| formula | system | functional | remark | result |
|---|---|---|---|---|
| gas-phase reaction SnI4 + HF → SnFI3 + HI | - | transition-state theory on PBE0-D3(BJ) | not checked against measurements; the barrier from the reactants' complex may be much higher | log10 k_eff (s⁻¹) per molecule at 100 Pa co-reactant pressure and 200 °C -6.1; log10 k_eff (s⁻¹) per molecule at 100 Pa co-reactant pressure and 300 °C -4.4; log10 k_eff (s⁻¹) per molecule at 100 Pa co-reactant pressure and 400 °C -3.2 |
| gas-phase reaction MoMe6 + H2O → MoMe5(OH) + CH4 | - | transition-state theory on ωB97M(2)//PBE0-D3(BJ) | not checked against measurements; the barrier from the reactants' complex may be much higher | log10 k_eff (s⁻¹) per molecule at 100 Pa co-reactant pressure and 200 °C -4.2; log10 k_eff (s⁻¹) per molecule at 100 Pa co-reactant pressure and 300 °C -3.1; log10 k_eff (s⁻¹) per molecule at 100 Pa co-reactant pressure and 400 °C -2.3 |
| gas-phase reaction TeMe2 + H2O → TeMe(OH) + CH4 | - | transition-state theory on r²SCAN-D4//PBE0-D3(BJ) | not checked against measurements; the barrier from the reactants' complex may be much higher | log10 k_eff (s⁻¹) per molecule at 100 Pa co-reactant pressure and 200 °C -22.6; log10 k_eff (s⁻¹) per molecule at 100 Pa co-reactant pressure and 300 °C -18.2; log10 k_eff (s⁻¹) per molecule at 100 Pa co-reactant pressure and 400 °C -15.0 |
| gas-phase reaction Sn(OEt)4 + H2S → Sn(OEt)3(SH) + EtOH | - | transition-state theory on r²SCAN-D4//PBE0-D3(BJ) | not checked against measurements; the barrier from the reactants' complex may be much higher | log10 k_eff (s⁻¹) per molecule at 100 Pa co-reactant pressure and 200 °C 3.1; log10 k_eff (s⁻¹) per molecule at 100 Pa co-reactant pressure and 300 °C 2.9; log10 k_eff (s⁻¹) per molecule at 100 Pa co-reactant pressure and 400 °C 2.8 |
| gas-phase reaction HfEt4 + H2O → HfEt3(OH) + C2H6 | - | transition-state theory on CCSD(T)//PBE0-D3(BJ) | not checked against measurements; the reactants first form a complex; the barrier from the reactants' complex may be much higher | log10 k_eff (s⁻¹) per molecule at 100 Pa co-reactant pressure and 200 °C 3.3; log10 k_eff (s⁻¹) per molecule at 100 Pa co-reactant pressure and 300 °C 3.0; log10 k_eff (s⁻¹) per molecule at 100 Pa co-reactant pressure and 400 °C 2.8 |
| gas-phase reaction MoO2Cl2 + SiH4 → MoO2HCl + SiH3Cl | - | transition-state theory on ωB97M(2)//PBE0-D3(BJ) | not checked against measurements | log10 k_eff (s⁻¹) per molecule at 100 Pa co-reactant pressure and 200 °C -9.2; log10 k_eff (s⁻¹) per molecule at 100 Pa co-reactant pressure and 300 °C -7.1; log10 k_eff (s⁻¹) per molecule at 100 Pa co-reactant pressure and 400 °C -5.6 |
| gas-phase reaction Rh(allyl)(C2H4)2 + NH3 → Rh(NH2)(C2H4)2 + propene | - | transition-state theory on PBE0-D3(BJ) | not checked against measurements; the saddle lies below the separated products; the barrier from the reactants' complex may be much higher | log10 k_eff (s⁻¹) per molecule at 100 Pa co-reactant pressure and 200 °C -6.6; log10 k_eff (s⁻¹) per molecule at 100 Pa co-reactant pressure and 300 °C -5.1; log10 k_eff (s⁻¹) per molecule at 100 Pa co-reactant pressure and 400 °C -4.0 |
| gas-phase reaction SiHMe(OEt)2 + NH3 → SiMe(NH2)(OEt)2 + H2 | - | transition-state theory on ωB97M-V//PBE0-D3(BJ) | not checked against measurements; the barrier from the reactants' complex may be much higher | log10 k_eff (s⁻¹) per molecule at 100 Pa co-reactant pressure and 200 °C -14.7; log10 k_eff (s⁻¹) per molecule at 100 Pa co-reactant pressure and 300 °C -11.8; log10 k_eff (s⁻¹) per molecule at 100 Pa co-reactant pressure and 400 °C -9.7 |
| the gas-phase reaction SiH3(NSi2H6) + H2O → SiH3(OH) + disilazane | NSi2H6: disilylamido | transition-state theory on PBE0-D3(BJ) | not checked against measurements; the barrier from the reactants' complex may be much higher | log10 k_eff (s⁻¹) per molecule at 100 Pa co-reactant pressure and 200 °C -8.5; log10 k_eff (s⁻¹) per molecule at 100 Pa co-reactant pressure and 300 °C -6.6; log10 k_eff (s⁻¹) per molecule at 100 Pa co-reactant pressure and 400 °C -5.2 |
| gas-phase reaction Rh(dmap)3 + H2 → RhH(dmap)2 + Hdmap | dmap: 1-dimethylamino-2-propoxo | transition-state theory on ωB97M(2)//PBE0-D3(BJ) | not checked against measurements; oxidative addition wasn't searched | log10 k_eff (s⁻¹) per molecule at 100 Pa co-reactant pressure and 200 °C -4.1; log10 k_eff (s⁻¹) per molecule at 100 Pa co-reactant pressure and 300 °C -2.6; log10 k_eff (s⁻¹) per molecule at 100 Pa co-reactant pressure and 400 °C -1.6 |
| gas-phase reaction NbCl5 + NH3 → NbCl4(NH2) + HCl | - | transition-state theory on CCSD(T)//PBE0-D3(BJ) | not checked against measurements; the barrier from the reactants' complex may be much higher | log10 k_eff (s⁻¹) per molecule at 100 Pa co-reactant pressure and 200 °C -0.7; log10 k_eff (s⁻¹) per molecule at 100 Pa co-reactant pressure and 300 °C 0.0; log10 k_eff (s⁻¹) per molecule at 100 Pa co-reactant pressure and 400 °C 0.4 |
| gas-phase reaction Te(NEtMe)2 + H2O → Te(NEtMe)(OH) + HNEtMe | - | transition-state theory on ωB97M-V//PBE0-D3(BJ) | not checked against measurements; the barrier from the reactants' complex may be much higher | log10 k_eff (s⁻¹) per molecule at 100 Pa co-reactant pressure and 200 °C -1.8; log10 k_eff (s⁻¹) per molecule at 100 Pa co-reactant pressure and 300 °C -1.1; log10 k_eff (s⁻¹) per molecule at 100 Pa co-reactant pressure and 400 °C -0.5 |
| gas-phase reaction SiPh(OMe)3 + H2O → SiPh(OH)(OMe)2 + MeOH | - | transition-state theory on CCSD(T)//PBE0-D3(BJ) | not checked against measurements; the barrier from the reactants' complex may be much higher | log10 k_eff (s⁻¹) per molecule at 100 Pa co-reactant pressure and 200 °C -9.9; log10 k_eff (s⁻¹) per molecule at 100 Pa co-reactant pressure and 300 °C -8.0; log10 k_eff (s⁻¹) per molecule at 100 Pa co-reactant pressure and 400 °C -6.5 |
| gas-phase reaction AsH2(tBu) + H2O → AsH2(OH) + isobutane | - | transition-state theory on r²SCAN-D4//PBE0-D3(BJ) | not checked against measurements; the barrier from the reactants' complex may be much higher | log10 k_eff (s⁻¹) per molecule at 100 Pa co-reactant pressure and 200 °C -24.0; log10 k_eff (s⁻¹) per molecule at 100 Pa co-reactant pressure and 300 °C -19.4; log10 k_eff (s⁻¹) per molecule at 100 Pa co-reactant pressure and 400 °C -16.1 |
| the gas-phase reaction La(OEt)3 + H2O → La(OH)(OEt)2 + EtOH | - | transition-state theory on r²SCAN-D4//PBE0-D3(BJ) | not checked against measurements; the saddle lies below the separated products; the reactants first form a complex; the barrier from the reactants' complex may be much higher | log10 k_eff (s⁻¹) per molecule at 100 Pa co-reactant pressure and 400 °C 6.9 |
| the gas-phase reaction CdMe2 + HF → CdMeF + CH4 | - | transition-state theory on ωB97M-V//PBE0-D3(BJ) | not checked against measurements; the barrier from the reactants' complex may be much higher | log10 k_eff (s⁻¹) per molecule at 100 Pa co-reactant pressure and 200 °C 0.3; log10 k_eff (s⁻¹) per molecule at 100 Pa co-reactant pressure and 300 °C 1.0; log10 k_eff (s⁻¹) per molecule at 100 Pa co-reactant pressure and 400 °C 1.5 |
| gas-phase reaction Rh(MeCp)(chd) + H2 → RhH(chd) + MeCpH | chd: 1,3-cyclohexadiene | transition-state theory on PBE0-D3(BJ) | not checked against measurements; the saddle lies below the separated products; oxidative addition wasn't searched | log10 k_eff (s⁻¹) per molecule at 100 Pa co-reactant pressure and 200 °C -15.0; log10 k_eff (s⁻¹) per molecule at 100 Pa co-reactant pressure and 300 °C -10.5; log10 k_eff (s⁻¹) per molecule at 100 Pa co-reactant pressure and 400 °C -8.1 |
| the gas-phase reaction AsCl3 + HF → AsFCl2 + HCl | - | transition-state theory on PBE0-D3(BJ) | not checked against measurements; the barrier from the reactants' complex may be much higher | log10 k_eff (s⁻¹) per molecule at 100 Pa co-reactant pressure and 200 °C -7.5; log10 k_eff (s⁻¹) per molecule at 100 Pa co-reactant pressure and 300 °C -5.6; log10 k_eff (s⁻¹) per molecule at 100 Pa co-reactant pressure and 400 °C -4.3 |
| gas-phase reaction Ru(EtCp)Me(CO)2 + NH3 → RuMe(NH2)(CO)2 + EtCpH | - | transition-state theory on ωB97M(2)//PBE0-D3(BJ) | not checked against measurements; the saddle lies below the separated products; the barrier from the reactants' complex may be much higher | log10 k_eff (s⁻¹) per molecule at 100 Pa co-reactant pressure and 200 °C -17.5; log10 k_eff (s⁻¹) per molecule at 100 Pa co-reactant pressure and 300 °C -14.1; log10 k_eff (s⁻¹) per molecule at 100 Pa co-reactant pressure and 400 °C -11.7 |
| gas-phase reaction Si(nPr)Cl3 + NH3 → Si(nPr)Cl2(NH2) + HCl | - | transition-state theory on ωB97M(2)//PBE0-D3(BJ) | not checked against measurements; the barrier from the reactants' complex may be much higher | log10 k_eff (s⁻¹) per molecule at 100 Pa co-reactant pressure and 200 °C -4.4; log10 k_eff (s⁻¹) per molecule at 100 Pa co-reactant pressure and 300 °C -3.3; log10 k_eff (s⁻¹) per molecule at 100 Pa co-reactant pressure and 400 °C -2.5 |
| the gas-phase reaction MnCp2 + H2O → MnCp(OH) + CpH | - | transition-state theory on CCSD(T)//PBE0-D3(BJ) | not checked against measurements; the saddle lies below the separated products; a ground state's spin is unsure; the barrier from the reactants' complex may be much higher | log10 k_eff (s⁻¹) per molecule at 100 Pa co-reactant pressure and 200 °C -2.4; log10 k_eff (s⁻¹) per molecule at 100 Pa co-reactant pressure and 300 °C -1.5; log10 k_eff (s⁻¹) per molecule at 100 Pa co-reactant pressure and 400 °C -1.0 |
| gas-phase reaction Sn(OEt)4 + HF → SnF(OEt)3 + EtOH | - | transition-state theory on CCSD(T)//PBE0-D3(BJ) | not checked against measurements; the saddle lies below the separated products; the reactants first form a complex; the barrier from the reactants' complex may be much higher | log10 k_eff (s⁻¹) per molecule at 100 Pa co-reactant pressure and 200 °C 5.2; log10 k_eff (s⁻¹) per molecule at 100 Pa co-reactant pressure and 300 °C 4.8; log10 k_eff (s⁻¹) per molecule at 100 Pa co-reactant pressure and 400 °C 4.5 |
| the gas-phase reaction GaI3 + H2O → GaI2(OH) + HI | - | transition-state theory on ωB97M-V//PBE0-D3(BJ) | not checked against measurements; the saddle lies below the separated products; the barrier from the reactants' complex may be much higher | log10 k_eff (s⁻¹) per molecule at 100 Pa co-reactant pressure and 200 °C -3.0; log10 k_eff (s⁻¹) per molecule at 100 Pa co-reactant pressure and 300 °C -1.9; log10 k_eff (s⁻¹) per molecule at 100 Pa co-reactant pressure and 400 °C -1.1 |
| gas-phase reaction Si2Cl6 + H2O → Si(SiCl3)Cl2(OH) + HCl | - | transition-state theory on PBE0-D3(BJ) | not checked against measurements; the barrier from the reactants' complex may be much higher | log10 k_eff (s⁻¹) per molecule at 100 Pa co-reactant pressure and 200 °C -4.1; log10 k_eff (s⁻¹) per molecule at 100 Pa co-reactant pressure and 300 °C -2.9; log10 k_eff (s⁻¹) per molecule at 100 Pa co-reactant pressure and 400 °C -2.1 |
| gas-phase reaction HfBr4 + HF → HfFBr3 + HBr | - | transition-state theory on PBE0-D3(BJ) | not checked against measurements; the barrier from the reactants' complex may be much higher | log10 k_eff (s⁻¹) per molecule at 100 Pa co-reactant pressure and 200 °C 3.0; log10 k_eff (s⁻¹) per molecule at 100 Pa co-reactant pressure and 300 °C 3.1; log10 k_eff (s⁻¹) per molecule at 100 Pa co-reactant pressure and 400 °C 3.2 |
| the gas-phase reaction Se(OMe)2 + H2O → Se(OH)(OMe) + MeOH | - | transition-state theory on CCSD(T)//PBE0-D3(BJ) | not checked against measurements; the barrier from the reactants' complex may be much higher | log10 k_eff (s⁻¹) per molecule at 100 Pa co-reactant pressure and 200 °C -11.5; log10 k_eff (s⁻¹) per molecule at 100 Pa co-reactant pressure and 300 °C -9.0; log10 k_eff (s⁻¹) per molecule at 100 Pa co-reactant pressure and 400 °C -7.3 |
| the gas-phase reaction SiMe2Cl2 + NH3 → SiMeCl2(NH2) + CH4 | - | transition-state theory on PBE0-D3(BJ) | not checked against measurements; the barrier from the reactants' complex may be much higher | log10 k_eff (s⁻¹) per molecule at 100 Pa co-reactant pressure and 200 °C -18.2; log10 k_eff (s⁻¹) per molecule at 100 Pa co-reactant pressure and 300 °C -14.5; log10 k_eff (s⁻¹) per molecule at 100 Pa co-reactant pressure and 400 °C -12.0 |
| gas-phase reaction SiH2Cl2 + NH3 → SiHCl2(NH2) + H2 | - | transition-state theory on r²SCAN-D4//PBE0-D3(BJ) | not checked against measurements; the barrier from the reactants' complex may be much higher | log10 k_eff (s⁻¹) per molecule at 100 Pa co-reactant pressure and 200 °C -11.5; log10 k_eff (s⁻¹) per molecule at 100 Pa co-reactant pressure and 300 °C -9.0; log10 k_eff (s⁻¹) per molecule at 100 Pa co-reactant pressure and 400 °C -7.2 |
| gas-phase reaction Co(EtCp)2 + HF → Co(EtCp)F + EtCpH | - | transition-state theory on r²SCAN-D4//PBE0-D3(BJ) | not checked against measurements; the saddle lies below the separated products; a ground state's spin is unsure; the products need a change of spin; the barrier from the reactants' complex may be much higher | log10 k_eff (s⁻¹) per molecule at 100 Pa co-reactant pressure and 200 °C -4.2; log10 k_eff (s⁻¹) per molecule at 100 Pa co-reactant pressure and 300 °C -3.0; log10 k_eff (s⁻¹) per molecule at 100 Pa co-reactant pressure and 400 °C -2.1 |
| gas-phase reaction BiF3 + NH3 → BiF2(NH2) + HF | - | transition-state theory on ωB97M(2)//PBE0-D3(BJ) | not checked against measurements; the saddle lies below the separated products; the barrier from the reactants' complex may be much higher | log10 k_eff (s⁻¹) per molecule at 100 Pa co-reactant pressure and 200 °C 1.2; log10 k_eff (s⁻¹) per molecule at 100 Pa co-reactant pressure and 300 °C 1.6; log10 k_eff (s⁻¹) per molecule at 100 Pa co-reactant pressure and 400 °C 1.8 |
| gas-phase reaction AlMe3 + H2O → AlMe2(OH) + CH4 | - | transition-state theory on CCSD(T)//PBE0-D3(BJ) | not checked against measurements; the reactants first form a complex; the barrier from the reactants' complex may be much higher | log10 k_eff (s⁻¹) per molecule at 100 Pa co-reactant pressure and 200 °C 3.2; log10 k_eff (s⁻¹) per molecule at 100 Pa co-reactant pressure and 300 °C 3.1; log10 k_eff (s⁻¹) per molecule at 100 Pa co-reactant pressure and 400 °C 3.1 |
| gas-phase reaction GeH4 + NH3 → GeH3(NH2) + H2 | - | transition-state theory on r²SCAN-D4//PBE0-D3(BJ) | not checked against measurements; the barrier from the reactants' complex may be much higher | log10 k_eff (s⁻¹) per molecule at 100 Pa co-reactant pressure and 200 °C -18.4; log10 k_eff (s⁻¹) per molecule at 100 Pa co-reactant pressure and 300 °C -14.5; log10 k_eff (s⁻¹) per molecule at 100 Pa co-reactant pressure and 400 °C -11.7 |